compound	symmetry	case	functional	remark	result
amorphous SiO2 surface with an OH density of 4.1 nm⁻²	-	reaction [C2F3O2]* + Ru(EtCp)2 → EtCp* + [C2F3O2]Ru(EtCp) (Ru(EtCp)2 = bis(ethylcyclopentadienyl)ruthenium) at a full inhibitor layer of CF3COOH (bound by CF3COOH + OH* → C2O2F3* + H2O; 3.4 per nm²), supercell area 1.45 nm², p_gas = 10 Pa	transition-state theory on ωB97M-V//r2SCAN+rVV10	not checked against measurements; crowded by its periodic images; from a constrained structure, not a true saddle; one patch of a glass that a learned potential made; the slab has a lower form; with estimated vibrations	Arrhenius activation energy of the surface reaction starting from the adsorbed state at 250 °C 3.57 eV; common logarithm of the forward reaction rate coefficient (per second, from the adsorbed state) at 250 °C -23.3
amorphous Al2O3 surface with an OH density of 7.2 nm⁻²	-	HfCl4 adsorbed on a full inhibitor layer of aniline (bound by aniline + OH* → C6H6N* + H2O; 4.5 per nm²), less one molecule per cell,, surface cell area 1.11 nm²	transition-state theory on r2SCAN+rVV10	not checked against measurements; one patch of a glass that a learned potential made; the slab has a lower form; with estimated vibrations	Arrhenius parameter E_a of molecular desorption at 250 °C 1.39 eV; log10 of the pre-exponential for desorption of the adsorbed molecule without reaction, in s⁻¹, at 250 °C 17.0; log10(k_des/s⁻¹) for molecular desorption at 150 °C 0.5; log10(k_des/s⁻¹) for molecular desorption at 250 °C 3.7; log10(k_des/s⁻¹) for molecular desorption at 350 °C 5.8
hydroxylated (001) surface of monoclinic HfO2 with 7.6 bridging OH groups per nm²	-	C atom (in C5H7O2; bonded to 3 H and C; one of 2 alike) of reacted acetylacetone (enol) (split into C5H7O2 (on Hf) and H (on O)), surface coverage 0.95 nm⁻²	r2SCAN ΔSCF on r2SCAN+rVV10 geometries	not checked against measurements; other products may be lower	ΔBE(C 1s) vs. C bonded to 3 H and C in Hacac(g) (heavy neighbor at 1.50 Å) -1.01 eV; initial-state part of the C 1s shift (relative to C bonded to 3 H and C in gaseous Hacac, 1.50 Å from its heavy neighbour) 0.15 eV; final-state (screening) part of the C 1s shift (relative to C bonded to 3 H and C in gaseous Hacac, 1.50 Å from its heavy neighbour) -1.16 eV
Ir	Fm-3m	free-standing 1.77 nm thick (110) film, 13 atomic layers	RPBE on rescaled r2SCAN geometries	-	Fermi-level DOS per atom 1.11 states/(eV atom)
InGaZnO4	P2/m	Au on Ga's site, Ga and Zn ordered in rows, charge +1, spin 1/2, about Cs symmetry, nucleus: O with 2 Ga at 1.90 Å and 1 Zn at 2.02 Å, 2.64 Å from the atom with the most spin, mean of 2 alike	r2SCAN on HSE06 geometries	-	¹⁷O quadrupolar coupling constant C_Q 4.73 MHz; net unpaired spin inside the atomic Voronoi polyhedron 0.024 electrons
SiO* on the Si-terminated hexagonal MoSi2(10-11) surface	-	-	rev-vdW-DF2	-	zero-point energy change on adsorption (ΔZPE) 0.04 eV; net Bader charge of the adsorbate -0.89 e; change in work function due to adsorption of one adsorbate per 1.07 nm² -0.05 eV; highest harmonic vibrational frequency of the adsorbate 615 cm^-1
the gas-phase reaction BCl → B + Cl	-	-	CCSD(T)//PBE0-D3(BJ)	not checked against measurements	bond dissociation enthalpy at 298 K 500.6 kJ mol⁻¹
reaction Si(CH3)(OCH(CH2N(CH3)2)(CH3))* → dmap* + SiCH3* on Cu(111)	-	dmap: 1-dimethylamino-2-propoxide	RPBE//rev-vdW-DF2	not checked against measurements	ΔE of reaction with adsorbates at infinite separation 0.78 eV
amorphous Si3N4 surface with 4.3 NH2 nm⁻² and 4.3 NH nm⁻²	-	MoO2Cl2 adsorbed on a full inhibitor layer of trichloro(propyl)silane (bound by Si(nPr)Cl3 + H* → SiC3H7Cl2* + HCl; 2.6 per nm²), surface cell area 1.16 nm²	transition-state theory on optB88-vdW//r2SCAN+rVV10	not checked against measurements; one patch of a glass that a learned potential made; the slab has a lower form; with estimated vibrations	log10(k_des/s⁻¹) for molecular desorption at 250 °C 11.3; log10(k_des/s⁻¹) for molecular desorption at 400 °C 12.5; log10(k_des/s⁻¹) for molecular desorption at 550 °C 13.2
ZrO2	Pca21	interstitial Ti	r2SCAN with HSE06 band edges	a lower state may be missing; less sure for a partly filled d or f shell; a charge may not be stable; the host's gap may be too narrow	(2+/+) defect level above the top of the valence band 3.95 eV; (2+/+) defect level below the bottom of the conduction band 1.55 eV; (+/0) defect level above the top of the valence band 4.12 eV; (+/0) defect level below the bottom of the conduction band 1.38 eV
shorted SrMoO3(001)/BaTiO3(001)/SrMoO3(001) MFM stack (tetragonal P4mm ferroelectric, SrO electrode termination)	-	17-cation-layer film, TiO2 termination, SrMoO3 (cubic perovskite) strained to the film lattice, abrupt monodomain model	PBEsol with a finer k-mesh on r2SCAN+rVV10 geometries	the same calculation in r2SCAN+rVV10 missed its lab check; carriers spilled into the film in r2SCAN+rVV10, so barriers and fields reflect a pinned band edge, not the interface; includes any change in the interface's bonding	ΔΦ_B for electrons (P away from electrode − P toward electrode) 0.40 eV
clean Mo(110) vs. AlN(0001) with 75% of the top-layer Al atoms capped by NH2 and the other 25% by NH3	-	initial uptake of Mo(C6H6)2 with no inhibitor, 10 Pa precursor partial pressure	transition-state theory on optB88-vdW//r2SCAN+rVV10 (no better than guessing on published processes)	r2SCAN+rVV10 missed its lab check on sticking probabilities; first steps on ideal surfaces, not a film's selectivity; this approach missed its lab check on selectivity; uptake on AlN is rough; uptake on Mo(110) may be too high	log10 of the ratio of the uptake rate on Mo(110) to that on AlN at 150 °C 18.7; log10 of the ratio of the uptake rate on Mo(110) to that on AlN at 250 °C 15.9; log10 of the ratio of the uptake rate on Mo(110) to that on AlN at 350 °C 14.0
Si-I	-	N_i, charge state q = 0, spin S = 1/2	PBEsol (partly with r2SCAN force constants) + T-matrix	not checked against measurements; leaves out scattering by the defect's spin or reorientation; from a small supercell, whose images affect the defect strongly	ν_res for phonon scattering 2.4 THz
adsorbate-free In2O3(111) (bixbyite)	-	reaction InCl3(en)* + 3 H* (on O) → In vacancy holding 3 H + InCl3(en)(g) (en = ethylenediamine) at a top In atom (originally bonded to 5 O), 1.78 nm² supercell	HSE06-D3(BJ)//r2SCAN+rVV10	not checked against measurements; a state may be metastable; the last uptake includes an O atom's return to its site	desorption energy of the etching product 3.75 eV
clean ruthenium (0001) surface	-	reaction Ti(NMe2)4 → C8H23N4Ti* + H* (by C-H scission; Ti(NMe2)4 = tetrakis(dimethylamido)titanium) at a full inhibitor layer of acetic acid (bound by AcOH → C2H3O2* + ½ H2; 7.6 per nm²), surface cell area 1.57 nm²	rev-vdW-DF2//r2SCAN+rVV10	not checked against measurements; from a constrained structure, not a true saddle; the inhibitors move aside, over an unknown barrier	saddle-point energy relative to the isolated reactants 3.83 eV; surface reaction barrier starting from the adsorbed state 4.30 eV; shift of the transition-state energy by the inhibitor, inhibited less uninhibited surface, each at its best site 6.47 eV
the reaction Al(Me-amd)* → Al* + Me-amd* on Al-terminated θ-CuAl2(001) precovered with 8.2 N per nm²	-	1.46 nm² cell, Me-amd: N,N'-dimethylacetamidinate	r2SCAN+rVV10//rev-vdW-DF2	the same calculation in rev-vdW-DF2 missed its lab check on clean surfaces' barriers; the surface itself rearranges; the layer rearranges into a higher form than its reference, and a lower one may exist; an adsorbed atom has sunk below the surface; the saddle has no imaginary mode on a rigid slab; the search may have missed a lower arrangement of the layer; may include a further rebuilding of the surface; the barrier may be too low, as DFT didn't follow the whole path; DFT didn't follow the whole path	reverse barrier height, E_b,rev, from products at infinite separation on the surface 1.58 eV
lutetium-doped tetragonal Hf0.5Zr0.5O2 (space group P42/nmc) with Lu on 18.8% of its cation sites and compensating vacancies on 4.69% of its O sites	-	0 GPa, Hf13Zr13Lu6O61 quasirandom supercell, single configuration	HSE06 on r2SCAN+rVV10 geometries	not checked against measurements; nearer to cubic than to tetragonal	calculated E_g (counting any defect levels) 5.48 eV
splitting of a free AsO2I molecule into neutral AsO2 and I fragments	-	-	PBE0-D3(BJ)//ωB97X-D3(BJ)	not checked against measurements	BDE at 0 K 1.60 eV
zincblende ZnS(110) surface with one H2S adsorbed per surface Zn atom and 1/3 of the molecules dissociated to SH + H	-	band of the S-H stretch of SH2 bonded to Zn (the 6th highest in wavenumber of 6 such; one mode per cell), 1.2 nm² surface cell	rev-vdW-DF2	-	wave number (harmonic) 2020 cm^-1
homogeneous gas reaction OsO4 + NH3 → OsO3(NH2)(OH) (addition route)	-	-	r2SCAN-D4//ωB97X-D3(BJ)	not checked against measurements	ΔH of reaction at 298 K 68.9 kJ mol⁻¹
B-Ta2O5	C2/c	Pt on Ta's site	r²SCAN	-	shortest Pt–O separation, defect charge +3 1.87 angstrom; platinum displacement from the lattice site in the +3 charge state 0.18 angstrom; shortest Pt–O separation, defect charge +2 1.86 angstrom; platinum displacement from the lattice site in the +2 charge state 0.16 angstrom; shortest Pt–O separation, defect charge +1 1.85 angstrom; platinum displacement from the lattice site in the +1 charge state 0.15 angstrom
bare TiN(100)	-	C atom (bonded to 2 H, C and Al, and to Ti of the surface) of intact adsorbed AlEt3, coverage 0.86 per nm²	PBEsol ΔSCF on r2SCAN+rVV10 geometries	not checked against measurements; the hole is probably overscreened in this small cell	core-level C 1s binding-energy shift (relative to C bonded to 2 H, C and Al in gaseous AlEt3, after adding the adsorbate-free surface's work function) -1.92 eV
wurtzite-structure Zn0.67Mg0.33O with 8.33% of its cation sites occupied by Be	-	0 GPa, Zn28Mg16Be4O48 quasirandom supercell, single configuration	HSE06	not checked against measurements	static k value perpendicular to the c-axis at fixed strain 7.51; static dielectric constant parallel to c at constant strain, ε_∥^S 8.26
gas-phase reaction Sb(SiMe3)3 + NH3 → Sb(SiMe3)2(NH2) + SiHMe3	-	-	r2SCAN-D4//PBE0-D3(BJ)	not checked against measurements	enthalpy change of the reaction at 298 K 78.2 kJ mol⁻¹